cubic NaCaNi₂H₆ (Fm-3m) by DFT-PBEsol => magnetic moment 0.00 μB/atom
omeiite (OsAs₂) (Pnnm) by DFT-r2SCAN => magnetic moment 0.00 μB/atom
orthorhombic BeB₂ (Cmcm) by DFT-r2SCAN => magnetic moment 0.00 μB/atom
orthorhombic PbSc₂Te₃Se (Pnma) by DFT-r2SCAN => magnetic moment 0.00 μB/atom
full-Heusler Fe2TaAl (Fm-3m) by DFT-r2SCAN => magnetic moment 0.00 μB/atom
trigonal SbS₂ (P-3m1) by rev-vdW-DF2 => magnetic moment 0.00 μB/atom
monoclinic Ca₄Al₅O₁₀(AsO₄) (Cm) by DFT-r2SCAN => magnetic moment 0.00 μB/atom
Ti3Pd2CuO (Fd-3m) by DFT-r2SCAN => magnetic moment 0.00 μB/atom